DFT results

Q: What does GGA-PBE give for a slab cut parallel to the (001) plane of chromium monoboride (about 7 Å thick, with Fe for the outermost Cr)?
A: The DOS within ~0.2 eV of E<sub>F</sub> is 0.686 states/eV per atom, the electron spin polarization in an energy window around E<sub>F</sub> is -32.40 % and the largest atomic spin magnetic moment is 1.822 Bohr magnetons.

Task: estimate the GGA-PBE result for the (10-10) surface plane of MnZnTe<sub>2</sub> (P-3m1) (14.2 Å film).
Answer: net magnetic moment μ 1.21 Bohr magnetons per atom

Q: What does HSE06@PBE give for thallium(I) chloride (Fm-3m)?
A: The computed band gap is 3.26 eV.
In experiments on TlCl (CsCl structure, Pm-3m), the band gap is 3.25 eV (4.2 K, indirect, X6+ to R6-).

Q: What does DFT-LDA give for a substitutional I impurity at the Se site (site 4 of 4) in TaSSe (P3m1) (1 in 12) (remark: doubtful: it includes the strain energy of another functional's geometry)?
A: The substitution energy is -0.41 eV.

Q: What does PBEsol+D3 give for the (11-20) surface plane of ordered Ga<sub>0.8</sub>Al<sub>0.2</sub>Sb (R3m) (6.6 Å film)?
A: The E<sub>vac</sub> − E<sub>VBM</sub> is 4.61 eV.

Task: estimate the GGA-PBE result for Rb2SnBr3Cl3 (Fmm2).
Answer: ρ<sub>calc</sub> 3.401 g/cm³, avg. NN distance r<sub>NN</sub> 2.826 Å, cell length a 10.70 Å, lattice parameter b 10.76 Å, cell parameter along the c axis 10.78 Å and average nearest-neighbor distance for chlorine atoms 2.483 Å

Q: What does HSE06@PBE give for wurtzite LiF (P63mc)?
A: The computed largest energy gap near the Fermi level is 9.947 eV and the computed energy separation between the highest filled and lowest empty states is 9.947 eV.
As measured, LiF (NaCl structure, Fm-3m) has a band gap of 13.6 eV.

Q: What does DFT-LDA give for the (110) surface of L10 MnGa (P4/mmm) (9.6 Å film)?
A: The DOS within ~0.2 eV of E<sub>F</sub> is 0.768 states/eV per atom, the electron spin polarization in an energy window around E<sub>F</sub> is -9.05 % and the largest atomic spin magnetic moment is 2.980 Bohr magnetons.